First-principles data

According to PBE, a V_N⁰ center (site 1 of 2) in β-Ge3N4 (28-atom cell) has a mean outward relaxation of the nearest neighbours around the defect of -0.094 angstrom and a largest atomic shift in the host crystal of 0.095 angstrom. According to PBE, a V_As⁰ center (site 5 of 5) in monoclinic ordered Ga0.8Al0.2As (Cm) (30-atom cell) has a mean outward relaxation of the nearest neighbours around the defect of -0.227 angstrom and a largest atomic shift in the host crystal of 0.508 angstrom. At the r2SCAN level, a neutral Lu vacancy in fluorite-type LuH2 (Fm-3m) (24-atom cell) shows a mean outward relaxation of the nearest neighbours around the defect of 0.179 angstrom and a largest atomic shift in the host crystal of 0.179 angstrom. At the PBEsol level, a neutral Sc-on-Y antisite in Y2Sc3N5 (R-3m) (30-atom cell) shows a mean outward relaxation of the nearest neighbours around the defect of -0.067 angstrom and a largest atomic shift in the host crystal of 0.072 angstrom. At the PBE level, a V_Zr⁰ center (site 2 of 3) in rhombohedral HfZr3CN3 (R3m) (32-atom cell) shows a mean outward relaxation of the nearest neighbours around the defect of 0.093 angstrom and a largest atomic shift in the host crystal of 0.114 angstrom. According to PBEsol, a Ti_Hf⁰ center (8-fold site) in tetragonal ordered Hf0.75Ti0.25O2 (I-42m) (24-atom cell) has a mean outward relaxation of the nearest neighbours around the defect of -0.050 angstrom and a largest atomic shift in the host crystal of 0.071 angstrom. According to PBEsol, a Be_Ni⁰ center in tetragonal BeNi (P4/mmm) (under -0.8% of biaxial strain in the (001) plane, 32-atom cell) has a mean outward relaxation of the nearest neighbours around the defect of 0.005 angstrom and a largest atomic shift in the host crystal of 0.032 angstrom. At the r2SCAN level, a V_Ga⁰ center (site 4 of 5) in triclinic InGa5As6 (P1) (24-atom cell) shows a mean outward relaxation of the nearest neighbours around the defect of -0.160 angstrom and a largest atomic shift in the host crystal of 0.235 angstrom. At the r2SCAN level, a neutral Pd vacancy (next to 2 Li and 10 Pd) in LiPd7 (Fm-3m) (32-atom cell) shows a mean outward relaxation of the nearest neighbours around the defect of -0.045 angstrom and a largest atomic shift in the host crystal of 0.054 angstrom. According to r2SCAN, a neutral Zn vacancy in Mg2HgZnO4 (Amm2) (32-atom cell) has a mean outward relaxation of the nearest neighbours around the defect of 0.617 angstrom and a largest atomic shift in the host crystal of 1.278 angstrom. According to r2SCAN, a neutral S vacancy (next to 3 Cd and 1 Zn) in Cd2HgZn2S5 (R3m) (30-atom cell) has a mean outward relaxation of the nearest neighbours around the defect of -0.320 angstrom and a largest atomic shift in the host crystal of 0.513 angstrom. According to PBEsol, a Sn_Hf⁰ center in orthorhombic ordered Sn0.5Si0.5HfO4 (Immm) (36-atom cell) has a mean outward relaxation of the nearest neighbours around the defect of 0.007 angstrom and a largest atomic shift in the host crystal of 0.029 angstrom. According to PBEsol, a V_N⁰ center (site 2 of 2) in β-Si3N4 (28-atom cell) has a mean outward relaxation of the nearest neighbours around the defect of -0.092 angstrom and a largest atomic shift in the host crystal of 0.094 angstrom. At the LDA level, a V_Fe⁰ center in orthorhombic FeCoNi (Imm2) (27-atom cell) shows a mean outward relaxation of the nearest neighbours around the defect of -0.019 angstrom and a largest atomic shift in the host crystal of 0.104 angstrom. According to PBE, a Zn_Li⁰ center (site 2 of 2) in tetragonal Li6ZnO4 (P42/nmc) (44-atom cell) has a mean outward relaxation of the nearest neighbours around the defect of 0.087 angstrom and a largest atomic shift in the host crystal of 0.188 angstrom. At the r2SCAN level, a V_O⁰ center (site 4 of 4) in hexagonal Mg5ZnO6 (P-6m2) (36-atom cell) shows a mean outward relaxation of the nearest neighbours around the defect of -0.083 angstrom and a largest atomic shift in the host crystal of 0.210 angstrom. According to rev-vdW-DF2, a V_Se⁰ center (next to 3 Ge and 3 Sb) in rhombohedral GeSb2Se2Te2 (R3m) (28-atom cell) has a mean outward relaxation of the nearest neighbours around the defect of -0.090 angstrom and a largest atomic shift in the host crystal of 0.153 angstrom. At the PBE+D3(BJ) level, a Vac_Ti⁰ center in trigonal TiVS4 (P-3m1) (under -2.4% of biaxial strain in the (0001) plane, 24-atom cell) shows a mean outward relaxation of the nearest neighbours around the defect of -0.051 angstrom and a largest atomic shift in the host crystal of 0.052 angstrom. At the PBE level, a V_S⁰ center (site 2 of 2) in rhombohedral ordered ZnS0.5Se0.25Te0.25 (R3m) (32-atom cell) shows a mean outward relaxation of the nearest neighbours around the defect of -0.028 angstrom and a largest atomic shift in the host crystal of 0.685 angstrom. According to PBE, a V_Ge⁰ center (4-fold site) in tetragonal CaBe2Ge2 (P4/nmm) (30-atom cell) has a mean outward relaxation of the nearest neighbours around the defect of 0.041 angstrom and a largest atomic shift in the host crystal of 0.105 angstrom. According to PBEsol, a V_Ga⁰ center in GaP (32-atom cell) has a mean outward relaxation of the nearest neighbours around the defect of -0.152 angstrom and a largest atomic shift in the host crystal of 0.152 angstrom. At the r2SCAN level, a neutral Te vacancy in RuTe2 (Pa-3) (24-atom cell) shows a mean outward relaxation of the nearest neighbours around the defect of 0.000 angstrom and a largest atomic shift in the host crystal of 0.357 angstrom. According to rev-vdW-DF2, a V_Pt⁰ center in rhombohedral PtNiS2 (R3m) (28-atom cell) has a mean outward relaxation of the nearest neighbours around the defect of -0.201 angstrom and a largest atomic shift in the host crystal of 1.431 angstrom. According to PBE, a Mg_Ge⁰ center in rhombohedral ordered MgGe0.5Si0.5O3 (R3) (40-atom cell) has a mean outward relaxation of the nearest neighbours around the defect of 0.122 angstrom and a largest atomic shift in the host crystal of 0.171 angstrom.